According to LDA, LiLuNiSn in #216 (+1% (001) biaxial strain) has a strain energy of 1.949 meV per atom and a half-trace of the in-plane stress tensor (compression negative) of 1.961 GPa.

At the PBEsol level, Ra₂LaSbO₆ in #148 (uniaxial [112̄0] strain of +0.75%) shows a strain energy of 0.397 meV per atom and a uniaxial normal stress (compression negative) of 1.014 GPa.